DFT results

## triclinic Cs3Li3Fe3AsS5 [#1], dopants on mutually distant sites
r2SCAN results
total magnetic moment per cell: 22 μ_B
largest local magnetic moment (spin contribution): 3.386 μ_B
pair binding energy (negative = bound): -0.033 eV

## monoclinic MnSb4Se7 [#12]
PBEsol results
remark: not the ground state
largest local magnetic moment (spin contribution): 4.215 μ_B

## TaFeTe2 [P3m1]
HSE06+D3(BJ) results
remark: doubtful: it includes the strain energy of another functional's geometry
formation energy per atom: -0.1 eV atom⁻¹

## monoclinic ordered Mg0.6Zn0.4 [#12], Cd(Zn) center, on 1 of 12 sublattice sites
r²SCAN+SOC results
N(E) within ~0.4 eV of EF: 0.280 states/eV per atom

## Sr5Ca [Pmmn], Ti substituting for Ca, 1 in 4
PBEsol results
largest local magnetic moment (spin contribution): 2.657 μ_B

## rhombohedral Mg-Sc-Au-Al compound Mg2ScAu4Al [#166], neutral V(Al) center, 32-atom host supercell
OFR2 results
N(E) within ~0.4 eV of EF: 0.419 states/eV per atom

## rhombohedral SrCaRuCuO6 [#146]
optB88-vdW results
remark: doubtful: it includes the strain energy of another functional's geometry
formation energy referenced to the R3 phases of Ca2RuCuO6 and Sr2RuCuO6: 9.449 meV/atom

## tetragonal Hf5BN4 [#87]
r2SCAN results
N(E) within ~0.4 eV of EF: 0.237 states/eV per atom

## Cs5CuBi2 [R-3m], (11-20) surface, 9.7 Å film
HISS+SOC results
remark: doubtful
valence band maximum below the vacuum level: 2.0 eV

## Ti2SiMoC4 [P3m1], Ge substituting for C (next to 1 Si and 3 Ti), 1 in 16
LAK results
remark: doubtful: it includes the strain energy of another functional's geometry
substitution energy E_sub: 3.4 eV

## Rh3Ni [Pm-3m], (111) surface, 10.7 Å film
LDA results
remark: doubtful: it includes the strain energy of another functional's geometry
surface formation energy: 2.5 J m-2

## tetragonal La-Ir-In-Ga compound La2Ir4InGa3 [#115]
WC results
N(E) within ~0.4 eV of EF: 0.494 states/eV per atom